Calculated properties

Calculations on V$_{25}$O$_{32}$ in #1 with r²SCAN+U yield a formation energy of -2.36 eV atom⁻¹.
Calculations on RbAs$_2$F$_7$ in #1 with r2SCAN yield an electric field gradient V$_{zz}$ at Rb of -2.53 ×10²¹ V/m², a quadrupole asymmetry parameter for rubidium of 0.69, an abs(C$_Q$) for Rb of 8.17 MHz and a highest ν$_{NQR}$(Rb) of 4.40 MHz.
Calculations on (CH$_6$N$_3$)(BF$_4$) in #160 with r²SCAN+rVV10 yield an electric field gradient V$_{zz}$ at B of -0.26 ×10²¹ V/m², a quadrupole asymmetry parameter for boron of 0.00, an abs(C$_Q$) for B of 0.259 MHz, a highest ν$_{NQR}$(B) of 0.129 MHz, an electric field gradient V$_{zz}$ at N of -8.63 ×10²¹ V/m² and a quadrupole asymmetry parameter for nitrogen of 0.32.
Calculations on CrPt$_9$Sn$_2$ in #123 with r2SCAN yield a ħω_p of 2.80 eV, a r.m.s. Fermi speed of 2.24 ×10⁵ m/s, a ρ$_{0λ}$ product of 16.4 ×10⁻¹⁶ Ω m², a minimum plasma energy ħω_p of 2.41 eV, a largest principal plasma frequency of 2.97 eV and an electrical resistivity times electron mean free path (ρ·λ) for transport along the best axis of 14.6 ×10⁻¹⁶ Ω m².
With r2SCAN, we obtain for tetragonal B2 Rh2 Zn1 in I4/mmm a closest B–B contact distance of 2.07 Å, a first-neighbor distance r(Rh–B) of 2.13 Å and a first-neighbor distance r(Rh–Zn) of 2.62 Å.
With r2SCAN, we obtain for Ca3Mg2 in P4/mbm a formation energy of -0.03 eV atom⁻¹.
Calculations on NiIr$_4$ in #87 with r2SCAN yield a shear modulus of 186 GPa, a modulus of elasticity in tension of 472 GPa, a Poisson coefficient of 0.27, a density ρ of 20.2 g/cm³, a bulk modulus (K) of 338 GPa and a universal elastic anisotropy index of 0.28.
Calculations on Ba$_3$PtO$_4$ in #139 with r2SCAN yield a r2SCAN gap without SOC of 2.11 eV.